3C-Ag(110)/γ-Ca2GeO4(100) interface | r2SCAN+rVV10 | shortest distance across 2.34 Å | interface dipole 1.82 eV
1T-PtTe2(0001)/hexagonal AcBr3(10-10) interface | r2SCAN+rVV10 | shortest distance across 3.29 Å | interface dipole -0.00371 eV
P42/mnm RuO2(101) on Pnma GeS(100) | r2SCAN+rVV10 with HSE06 band edges (remark: this method failed a lab check: a barrier's change between two metals on one substrate) | electron barrier 0.591 eV | hole barrier 1.10 eV
SiO2 with a Ti3Al overlayer | r2SCAN with HSE06 band edges (remark: a learned potential made the glass; doubtful) | hole barrier 5.28 eV
β-DyH2(110)/monoclinic HfS3(001) interface | r2SCAN+rVV10 (remark: this method failed a lab check: work of separation) | work of separation 1.85 J/m²
monolayer In2Se3-tet stacked on monolayer PtSeS | r2SCAN+rVV10 with HSE06 band edges | electron barrier from the lower sheet into the upper 0.554 eV
cubic LuPd(100)/CsCl-type HoMg(100) interface | r2SCAN+rVV10 | work of separation 3.08 J/m² | shortest distance across 2.67 Å | contact potential 1.54 eV
NaCl-type LiI(100)/cubic PbS(100) interface, coincidence cell 2 | r2SCAN+rVV10 | work of separation 0.294 J/m² | shortest distance across 2.52 Å | interface dipole 0.138 eV
auricupride (Cu3Au), (2 2 1) face | r2SCAN | work function 4.7 eV
trigonal HfTe2(0001)/tetragonal InGaAs2(112) [zincblende (110)] interface | r2SCAN+rVV10 (remark: this method failed a lab check: work of separation) | work of separation 0.249 J/m²
monolayer TiS3 on Mg(10-10) | r2SCAN+rVV10 (remark: the sheet didn't stay whole) | unrelaxed work of separation 4.32 J/m² | spacing 1.22 Å | work function of the contact 3.73 eV | change of vacuum level on adding the sheet 1.08 eV
rhombohedral BaTiF6(11-20)/hexagonal SrIn2P2(0001) interface | r2SCAN+rVV10 | work of separation 0.402 J/m² | shortest distance across 2.20 Å | interface dipole 0.522 eV
F-43m CdS(100) on P4/nmm Ba2OTe(001) | r2SCAN+rVV10 | work of separation 0.709 J/m² | shortest distance across 2.77 Å | interface dipole 1.17 eV
antifluorite Na2Te(111)/corundum-type Cr2O3(0001) stack | r2SCAN+rVV10 with HSE06 band edges | valence offset (film less substrate) 1.07 eV | conduction offset (film less substrate) -0.758 eV
hexagonal Mg(0001)/face-centered cubic Pb(111) interface, coincidence cell 2 | r2SCAN+rVV10 | work of separation 1.11 J/m² | shortest distance across 3.06 Å | contact potential 0.240 eV
Cd(0001) on YOF(0001) (rhombohedral oxyfluoride structure) | r2SCAN+rVV10 | spacing 2.98 Å
tetragonal NiSi3P4(102)/trigonal GaAsO4(01-12) interface | r2SCAN+rVV10 | work of separation 1.26 J/m² | shortest distance across 1.67 Å | interface dipole -1.00 eV
hexagonal Hf(0001)/trigonal PtS2(0001) interface | r2SCAN+rVV10 (remark: this method failed a lab check: work of separation) | work of separation 2.60 J/m²
cubic YSe(100)/cubic TiPtSn(100) interface | r2SCAN+rVV10 (remark: this method failed a lab check: work of separation) | work of separation 1.54 J/m²
Nb(110)/HfO2(001) (tetragonal zirconia type) | r2SCAN+rVV10 | spacing 1.44 Å
orthorhombic La2TiO5(001)/hexagonal SrIn2P2(0001) interface | r2SCAN+rVV10 | work of separation 1.28 J/m² | shortest distance across 2.06 Å | interface dipole -1.61 eV
4H-SiC–GaYO3 interface | r2SCAN with hybrid band edges (remark: a learned potential made the glass) | hole barrier 2.52 eV
orthorhombic Fe3C(110)/trigonal SrMg2As2(10-11) interface | r2SCAN+rVV10 (remark: this method failed a lab check: work of separation) | work of separation 1.45 J/m²
chalcopyrite CuBS2(103)/high-temperature hexagonal BaAl2O4(0001) stack | r2SCAN+rVV10 with HSE06 band edges | valence offset (film less substrate) 1.76 eV | conduction offset (film less substrate) -1.13 eV
ZnAlAsS in R3m, partner: Ag(001) | r2SCAN+rVV10 | work of adhesion to Ag(001) by r2SCAN+rVV10 0.96 J/m² | wetting ratio with Ag(001) by r2SCAN+rVV10 0.38 | energy of the interface with Ag(001) by r2SCAN+rVV10 1.10 J/m²
hexagonal Cd(0001)/tetragonal Ba4As2O(101) interface | r2SCAN+rVV10 (remark: this method failed a lab check: work of separation) | work of separation 0.854 J/m²
HfO2(010) (Pbca)/orthorhombic Si2N2O(110) stack | r2SCAN+rVV10 with HSE06 band edges | valence offset (film less substrate) -0.879 eV | conduction offset (film less substrate) -1.52 eV
SiO2 with an Al3Be overlayer | r2SCAN (remark: a learned potential made the glass) | effective work function 3.85 eV | work function of the parted electrode 4.12 eV | unrelaxed work of separation 0.890 J/m²
Pb3Mo on amorphous Al2O3 | r2SCAN (remark: a learned potential made the glass) | work function of the parted electrode 3.89 eV | unrelaxed work of separation 0.263 J/m²
Ag(001)/X1 oxyorthosilicate-type La2SiO5(−101) | r2SCAN+rVV10 | spacing 2.04 Å
hexagonal Pm(0001)/trigonal SnS2(0001) interface | r2SCAN+rVV10 with HSE06 band edges (remark: this method failed a lab check: a barrier's change between two metals on one substrate; 4f levels left out) | electron barrier 0.983 eV | hole barrier 1.30 eV
t-HfO2(101)/hexagonal MoS2(0001) stack | r2SCAN+rVV10 with HSE06 band edges | valence offset (film less substrate) -2.39 eV | conduction offset (film less substrate) 2.47 eV; vs experimental value: the interface of HfO2 with MoS2: conduction band offset 1.52 eV (HfO2's edge is the higher, monolayer MoS2)